Task: estimate the HSE06+D3(BJ) result for monoclinic WNb2Se4S2 (Cm) (remark: doubtful: it includes the strain energy of another functional's geometry).
Answer: alloy formation enthalpy from the C2/m parent compounds Nb2WSe6 and Nb2WS6 -8.319 meV per atom